Task: estimate the r2SCAN result for hexagonal YSi2.
Answer: wavenumber of the most intense Raman band 416 cm⁻¹

Task: estimate the r2SCAN + SOC result for ordered Mg0.5Hg0.5Se (P3m1) (remark: The undoped crystal's own electrons and holes change the coefficient by 10 μV/K or more up to 10¹⁸ per cm³ at 600 K and up to 10¹⁹ at 900 K, and the second set's often at heavier doping and lower temperature too. Those values, of which some even have their sign reversed, hang on the gap, and on giving electrons and holes the same relaxation time. r2SCAN usually makes a gap too narrow. HSE06 gives these bands a gap of 1.03 eV).
Answer: Seebeck coefficient S (undoped, DOS scattering, 600 K) -510 μV/K and Seebeck coefficient S (undoped, DOS scattering, 900 K) -331 μV/K

Task: estimate the r2SCAN result for ordered Mg0.5Zn0.5F2 (Pnc2) (remark: signs depend on the cell's orientation).
Answer: second-order nonlinear coefficient d33 -0.10 pm/V, second-order nonlinear coefficient d32 0.07 pm/V and second-order nonlinear coefficient d31 -0.05 pm/V

Q: What does r2SCAN give for Nb5Si3 (I4/mcm)?
A: The vibrational free energy F_vib at T = 50 K is 47 meV per atom, the vibrational free energy F_vib at T = 100 K is 45 meV per atom, the vibrational free energy F_vib at T = 200 K is 34 meV per atom, the vibrational free energy F_vib at T = 298 K is 14 meV per atom, the vibrational free energy F_vib at T = 600 K is -88 meV per atom and the vibrational free energy F_vib at T = 1000 K is -282 meV per atom.

Task: estimate the r2SCAN and HSE06 result for GdMoO4Br (P-1).
Answer: high-frequency relative permittivity 3.64, ionic contribution to the dielectric constant 6.79, refraction index 1.91, birefringence 0.119, R (below Eg) 0.097 and electronic dipole polarizability 14.1 Å³ per formula unit

Task: estimate the HSE06 + SOC result for holes in the valence band of Li2Nb4O11 (C2/m) (remark: The holes are so heavy that they may hop rather than move in bands, which the calculation assumes).
Answer: S at carrier concentration 1e+18 cm⁻³ and T = 900 K 830 μV/K, S at carrier concentration 1e+19 cm⁻³ and T = 900 K 632 μV/K, S at carrier concentration 1e+20 cm⁻³ and T = 900 K 434 μV/K and S at carrier concentration 1e+21 cm⁻³ and T = 900 K 234 μV/K

Task: estimate the r2SCAN + SOC result for negative charge carriers (e⁻) in MgAlON (Pca21).
Answer: S at carrier concentration 1e+18 cm⁻³ and T = 600 K -443 μV/K, S at carrier concentration 1e+19 cm⁻³ and T = 600 K -250 μV/K and S at carrier concentration 1e+20 cm⁻³ and T = 600 K -91 μV/K

Task: estimate the r2SCAN + SOC result for negative charge carriers (e⁻) in Ag3SnP7 (P21/m) (remark: The undoped crystal's own electrons and holes change the coefficient by 10 μV/K or more up to 10¹⁹ per cm³ at 900 K, and the second set's often at heavier doping and lower temperature too. Those values hang on the gap, and on giving electrons and holes the same relaxation time. r2SCAN usually makes a gap too narrow. HSE06 gives these bands a gap of 1.09 eV).
Answer: S at carrier concentration 1e+18 cm⁻³ and T = 600 K -567 μV/K, S at carrier concentration 1e+19 cm⁻³ and T = 600 K -380 μV/K, S at carrier concentration 1e+20 cm⁻³ and T = 600 K -198 μV/K and S at carrier concentration 1e+21 cm⁻³ and T = 600 K -66 μV/K